{"formula": "Sr6GaN5", "sg": "P63/mcm", "xc": "GGA-PBE", "formation energy [eV per atom]": -0.58}
{"formula": "CdMgZn3O5", "sg": "Cm", "xc": "SevenNet-0 (machine-learned potential)", "formation energy [eV per atom]": -1.61}
{"formula": "RbSn4P3O12", "sg": "F-43c", "xc": "GGA-PBE", "formation energy [eV per atom]": -1.96}
{"formula": "HfSnGeSiO8", "sg": "P-1", "xc": "r2SCAN meta-GGA", "formation energy [eV per atom]": -2.52}